When Pd₅CuAl₄ [P4/mmm] is calculated with r²SCAN, the absorptive part of the interband relative permittivity at 3 eV is 5.8 and the absorptive part of the interband relative permittivity at 5 eV is 4.9.
When MgAuIn [F-43m] is calculated with r²SCAN, the absorptive part of the interband relative permittivity at 3 eV is 7.5 and the absorptive part of the interband relative permittivity at 5 eV is 3.7.
We ran r²SCAN on Ti2Ni2Rh [P4/mbm] and found that its absorptive part of the interband relative permittivity at 3 eV is 26 and its absorptive part of the interband relative permittivity at 5 eV is 9.2.
We ran r²SCAN on La2Mg4NiCu [Amm2] and found that its absorptive part of the interband relative permittivity at 3 eV is 9.2 and its absorptive part of the interband relative permittivity at 5 eV is 4.9.
When CoNi [I4₁/amd] is calculated with r²SCAN, the absorptive part of the interband relative permittivity at 0.5 eV is 48, the absorptive part of the interband relative permittivity at 0.75 eV is 32, the absorptive part of the interband relative permittivity at 1 eV is 36, the absorptive part of the interband relative permittivity at 1.25 eV is 30, the absorptive part of the interband relative permittivity at 1.5 eV is 27 and the absorptive part of the interband relative permittivity at 2 eV is 23.
When Nb₆MoCr [I4/mmm] is calculated with r²SCAN, the absorptive part of the interband relative permittivity at 3 eV is 20 and the absorptive part of the interband relative permittivity at 5 eV is 17.
We ran r²SCAN on Y₂RhPt [Pmc2₁] and found that its absorptive part of the interband relative permittivity at 3 eV is 14 and its absorptive part of the interband relative permittivity at 5 eV is 6.9.
We ran r²SCAN on LuFe2Si2 [I4/mmm] and found that its absorptive part of the interband relative permittivity at 0.5 eV is 41, its absorptive part of the interband relative permittivity at 0.75 eV is 32, its absorptive part of the interband relative permittivity at 1 eV is 27, its absorptive part of the interband relative permittivity at 1.25 eV is 23, its absorptive part of the interband relative permittivity at 1.5 eV is 20 and its absorptive part of the interband relative permittivity at 2 eV is 15.